{"formula": "adatom of Au on free-standing monolayer WS2 (2H) under 2% biaxial compression", "xc": "DFT-HSE06", "remark": "such sites, shapes and spins missed their lab check", "Au atom height h relative to the outer atomic plane of the sheet at charge 0 [Å]": 2.40, "q_Bader(Au), charge state 0 [e]": -0.07, "total spin moment, charge state -1 [Bohr magnetons]": 0.0, "shortest Au–S bond length, charge state -1 [Å]": 2.88, "Au atom height h relative to the outer atomic plane of the sheet at charge -1 [Å]": 2.30, "q_Bader(Au), charge state -1 [e]": -0.36}